Simulation summary

interstitial C at the metastable form of the coincidence interface of Si-terminated NiSi2(111) with O-terminated α-quartz SiO2(0001), one solute atom per 0.88 nm², matched at 7:4 surface cells, rotated by 19.1°, SiO2 strained by 2.4% and 2.4% / PBEsol (remark: not checked against measurements; an idealized interface, with no sites tried inside the SiO2; the partner has distorted; the clean interface may be only metastable) / interstitial segregation energy from bulk NiSi2 at the lowest-energy segregation site (negative if exothermic) -2.34 eV
amorphous Si3N4 with 4.3×10¹⁴ cm⁻² NH2 and 4.3×10¹⁴ cm⁻² NH, (cyclopentadienyl)tris(dimethylamido)hafnium adsorbed on a full inhibitor layer of pivalic acid (bound by tBuCOOH + NH2* → C5H9O2* + NH3; 3.4 per nm²), 1.16 nm² cell / transition-state theory on r2SCAN+rVV10 (remark: not checked against measurements; one patch of a glass that a learned potential made; the slab has a lower form; with estimated vibrations) / activation energy for molecular desorption from the Arrhenius equation at 250 °C 0.64 eV / log10 of the pre-exponential for desorption of the adsorbed molecule without reaction, in s⁻¹, at 250 °C 19.1 / log10 of the rate constant for non-dissociative desorption in s⁻¹ at 150 °C 11.5 / log10 of the rate constant for non-dissociative desorption in s⁻¹ at 250 °C 13.0
interstitial N2 in an amorphous In–Ga–Zn oxide with atomic ratio In:Ga:Zn = 4:2:3, at a site beside a void where it rests at charge 0 as an N2 molecule, with N bonded to In at 2.48 Å, and N bonded to no metal, Fermi level at the conduction band minimum, against N2 gas / HSE06 (relaxed in HSE06) (remark: a learned potential made the glass; not checked against measurements; without dispersion; one site in one model) / ΔEf (charge 0) 1.34 eV
an interstitial O2 molecule in amorphous In-Zn oxide (In:Zn = 5:1), mean over sites beside voids, Fermi level at the conduction band minimum, against O2 gas / HSE06 (relaxed in HSE06) (remark: a learned potential made the glass; not checked against measurements, and a related check on crystals missed; without dispersion) / ΔEf (charge 0) 1.06 eV / ΔEf (charge -1) 0.63 eV / ΔEf (charge -2) 0.73 eV